Simulation summary

Crystal	Symmetry	System	Method	Remark	Result
GaIn4As5	Imm2	-	DFT (r2SCAN)	-	maximum phonon frequency at Γ (simulation cell) 244.7 1/cm
LaWN₃	P2₁/m	constrained to the YWN₃ lattice	DFT (PBEsol)	doubtful	static dielectric constant ε0 23.4
LaCuSb	P6₃mc	constrained to the LaPtSb lattice	hybrid DFT (HSE06)	-	density of electronic states g(E) within roughly 0.2 eV on either side of the Fermi level 0.702 states/eV per atom
tetragonal BaWO₄	-	-	hybrid DFT (HSE06)	-	calculated VBM–CBM gap 6.42 eV
Pd3MgCu2	P-3m1	-	DFT (r2SCAN)	-	resistivity ρ at 300 K 3.4 μΩ cm
Na₂AgP	Cmcm	-	TASK	-	CBM effective mass 0.33 mₑ
In₃GaSe₃S	Cm	at p = 2 GPa	rVV10	-	lowest zone-centre optic mode frequency (negative when imaginary) 42.02 1/cm
GaCl	Cmcm	ε_[001] = +1.6%, uniaxial	r2SCAN+D3(BJ)	doubtful: it relaxed to a cell whose proportions differ from the given one's by over 8%	lowest zone-centre optic mode frequency (negative when imaginary) 61.31 1/cm
Al5P2As3	I-4m2	-	DFT (PBEsol)	doubtful	CBM effective mass 0.32 mₑ
Ta₂W₂Mo	I4mm	ε_[100] = +1%, uniaxial	r2SCAN+SOC	-	density of electronic states g(E) within roughly 0.2 eV on either side of the Fermi level 0.482 states/eV per atom
Be₅Hf	P6/mmm	-	DFT (r2SCAN)	-	enthalpy of formation -0.25 eV/atom
CsRb2InBr3Cl	Pm	-	DFT (PBEsol)	-	CBM effective mass 0.64 mₑ
Co₃Ni	P6̄m2	-	DFT (r2SCAN)	-	magnetic moment 1.51 μ_B/atom
Mg₃S₂Se	Immm	-	DFT-LDA	-	average volume per atom 18.2 Å³ per atom
CsAcSe₂	P6₃/mmc	(112̄0) in-plane biaxial strain of +1.6%	DFT (r2SCAN)	without LO-TO splitting	highest Γ-point phonon frequency 166 1/cm
ScPt₂Zn₃	P6/mmm	-	HSEsol	-	density of electronic states g(E) within roughly 0.2 eV on either side of the Fermi level 0.429 states/eV per atom